Within the Boltzmann equation for a metal (on r2SCAN's electron-phonon coupling, with PBEsol's spin-orbit correction), Ni4Hf3Si4 in Immm is found to have an electron λ_mfp (300 K, r2SCAN, any SOC correction applied) of 21.8 nm, a phonon-limited electrical resistivity at 300 K of 35.92 μΩ-cm, a r2SCAN square-wire resistivity ρ (w = 8 nm, T = 300 K, any SOC correction included) of 60.1 μΩ-cm, an electron transport relaxation time τtr at 300 K (Drude model, r2SCAN, incl. any SOC correction) of 43.2 fs, a resistivity anisotropy ρ_max/ρ_min (r2SCAN, with any spin-orbit correction) of 4.92 and a lowest principal value of ρe-ph at 300 K from r2SCAN with any correction for spin-orbit interaction of 23.44 μΩ-cm.
Within r2SCAN meta-GGA, a Zn2Ca2Sr(061) slab in Cmmm is found to have an E_vac − EF of 2.82 eV.
Pt3Ca2Si5 in Ibam was studied in r2SCAN meta-GGA, where its frequency of the highest optical mode at q = 0 neglecting LO–TO splitting equals 410 cm⁻¹, its lowest optical phonon frequency equals 65 cm⁻¹ and its in-phase vibration frequency of Ca and its periodic replicas equals 190.5 cm⁻¹.
Within phonons at Γ and the response to a field (r2SCAN+rVV10), Nb2SiTe4 in P-1 is found to have an εs (AMSET input) of 18.4 and a ħω_po of 32 meV.
Within r2SCAN meta-GGA, a W3RaO10(100) slab in P21/c is found to have a γ_surf of 0.25 J m-2.
PbSrO2 in P21/c was studied in HSE06 hybrid DFT, where its calculated VBM–CBM gap equals 2.96 eV.
Within r2SCAN+rVV10, for the best-conducting or the mean polarisation, NiGeSb in P21/c (remark: above a zero of ε1 at 0.36 eV that is too damped to count) is found to have an Epl of the lowest plasmon mode (best-conducting or average polarization) of 17.49 eV.
Within r2SCAN+rVV10, Mg2Rb2Te3 in Pnma (temperature: 300) is found to have a c-axis κ_lat at 300 K from first-principles Boltzmann transport (r²SCAN) of 0.57 W/(m K).
SnCaBa in Pnma was studied in AMSET without the carriers' screening of phonons (r2SCAN's bands fitted to HSE06's, with spin-orbit coupling), where its POP share of the total hole scattering rate at 900 K (pure crystal) equals 90 %, its AMSET peak σS² along the most favorable axis divided by σS² along the least favorable axis at equal p-type doping and 900 K equals 5.7, its maximum p-type power factor along the best axis at 900 K from AMSET equals 10.4 μW/(cm K²), its p-type conductivity at p = 10¹⁹ cm⁻³ and 900 K (AMSET) equals 10 S/cm and its μh (p = 10¹⁹ cm⁻³, 900 K, AMSET) equals 4 cm²/Vs.
In2Se3 in Cc was studied in strained cells' stresses (r2SCAN+rVV10), where its AMSET input longitudinal modulus equals 48 GPa.
Within HSE06 hybrid DFT, clinopyroxene calcium magnesium disilicate is found to have a calculated smallest direct gap of 6.96 eV, a ρ_calc of 3.25 g/cm³ and a decomposition energy (negative if stable) of -8 meV per atom. In the lab, it shows a density of 3.3 g/cm³ (diopside, specific gravity).
ordered Mg0.5Hg0.25Cd0.25S in I-42m (temperature: 300) was studied in Boltzmann equation in the hybrid HSE06, where its direction-averaged lattice thermal conductivity κ_lat at 300 K from the HSE06 phonon BTE equals 4.90 W/(m K), its phonon thermal conductivity κph in the direction where it is lowest, from the Boltzmann equation with HSE06 at 300 K equals 2.94 W/(m K), its HSE06 Boltzmann-transport lattice thermal conductivity anisotropy (highest/lowest direction) at 300 K equals 2.00, its mean relative phonon linewidth at 300 K (BTE, HSE06) equals 2.05 % and its relative coherence contribution to the lattice thermal conductivity at 300 K (BTE, HSE06) equals 2.53 %.
Bi3In3Ho10 in P-62m was studied in r2SCAN+rVV10, where its K0 equals 66 GPa.
Within r2SCAN meta-GGA, an ordered Sr0.5Ca0.5TiO3(201) slab in Pmc21 is found to have a γ_surf of 1.28 J m-2.
Within r2SCAN meta-GGA, a Ga2Cu3Ca(11-21) slab in P6/mmm is found to have an E_vac − EF of 3.78 eV.
Na2Sn in Cmcm was studied in Eliashberg theory (on r2SCAN's linear response, with PBEsol's spin-orbit correction), where its λep⟨(ħω)²⟩ equals 52.2 meV² and its ω_log (r2SCAN, with any SOC correction) equals 8.6 meV.
Within HSE06 hybrid DFT, YScB2O6 in R-3 is found to have a net spin moment of 0.00 μ_B/atom.
Ti2CaN3 in P-3m1 was studied in r2SCAN meta-GGA, where its electrical resistivity at 300 K equals 68.9 μΩ-cm.
Within r2SCAN meta-GGA, an ethenetetracarbonitrile(20-1) slab in P42/mnm is found to have a γ_surf of 0.09 J m-2.
AgTaWO6 in R3 was studied in Slack's formula on r2SCAN's elastic constants, where its lattice thermal conductivity at 300 K from the Slack model equals 0.6 W/(m K).
Within r2SCAN, harmonic, InY3O6 in R-3 is found to have a highest lattice vibrational frequency from the r2SCAN meta-GGA of 635 cm⁻¹, a DFT (r2SCAN) frequency of the lowest-lying period-doubling lattice mode (imaginary taken as negative) of 71 cm⁻¹, a first phonon band gap edge ratio from r2SCAN (upper/lower, 1 when there is no gap) of 1.02 and a harmonic ρc_v(298 K) from r2SCAN of 2.307 MJ/(m³·K).
pyrite-type CdSe2 in Pa-3 (temperature: 300, bands: hse06, doping: 19) was studied in Boltzmann transport at a constant relaxation time (r2SCAN's bands fitted to HSE06's, with spin-orbit coupling), where its n-type Seebeck coefficient S (10¹⁹ cm⁻³, 300 K, CRTA) equals -373 uV/K, its electron conductivity effective mass at 300 K and a carrier concentration of 10¹⁹ cm⁻³ equals 0.52 m_0, its electron Fermi-surface complexity factor (carrier density 10¹⁹ cm⁻³, T = 300 K) equals 6.6, its power factor S²σ at optimal electron doping at 300 K for a relaxation time of 10 fs equals 19.2 μW/(cm K²), its best-axis power factor S²σ at optimal electron doping at 300 K for a relaxation time of 10 fs equals 19.2 μW/(cm K²) and its n-type power factor anisotropy at 300 K (best-axis peak over worst-axis value at the same doping) equals 1.0.
Within r2SCAN meta-GGA, FeCu4La4BaO13 in P4/m is found to have a net spin moment of 0.00 μ_B/atom.
Within r2SCAN+rVV10, BeZn3Se4 in I-42m is found to have a heat of formation of -0.85 eV atom⁻¹.
trirutile magnesium ditantalate (temperature: 300) was studied in Boltzmann equation in the hybrid HSE06, where its direction-averaged lattice thermal conductivity κ_lat at 300 K from the HSE06 phonon BTE equals 6.74 W/(m K), its phonon thermal conductivity κph in the direction where it is lowest, from the Boltzmann equation with HSE06 at 300 K equals 6.10 W/(m K), its HSE06 Boltzmann-transport lattice thermal conductivity anisotropy (highest/lowest direction) at 300 K equals 1.16, its mean relative phonon linewidth at 300 K (BTE, HSE06) equals 2.99 % and its relative coherence contribution to the lattice thermal conductivity at 300 K (BTE, HSE06) equals 8.20 %.
NbZrSrBaO6 in P4mm was studied in r2SCAN meta-GGA, where its spin polarization of the current (negative for minority spin) equals 0.00 %, its smallest unscreened plasma frequency for any polarisation direction equals 0.35 eV, its intraband plasma frequency maximised over crystal directions equals 3.24 eV, its resistivity scaling figure of merit ρ0 × λ equals 37.8 10⁻¹⁶ Ω m², its ρλ figure of merit along the optimum axis equals 25.4 10⁻¹⁶ Ω m² and its root-mean-square band velocity at EF equals 5.30 10⁵ m/s.
Within r2SCAN+rVV10, trilithium arsenide in P63/mmc is found to have a largest principal value of the r2SCAN BTE lattice thermal conductivity tensor at 300 K of 3.53 W/(m K).
Within HSE06 hybrid DFT, As2Se2S in C2/m is found to have a calculated VBM–CBM gap of 1.11 eV. When As2Se2S (amorphous) is measured, the optical gap is 1.62 eV (298 K, photon energy where absorption coefficient is about 8 cm-1, optical transmission).
alpha-strontium metagermanate (gap: G0W0, wavelength: 193, period: 100, width: 30, height: 150) was studied in r2SCAN with the gap of G0W0@r2SCAN, with independent particles, where its thin-film refractive index (n) at λ = 193 nm equals 1.87 and its extinction coefficient κ of the film at a wavelength of 193 nm equals 0.00.
Within r2SCAN+rVV10, double perovskite TaLa2NaO6 is found to have a net spin moment of 0.00 μ_B/atom.
GaMg2CuSe4 in I-4 was studied in DD-RSH-CAM with spin-orbit coupling, where its calculated DD-RSH-CAM direct–fundamental gap difference Eg,dir − Eg equals 0.00 eV.
Within HSE06 hybrid DFT, OsSc4Cl4 in C2/c is found to have a calculated smallest direct gap of 1.47 eV.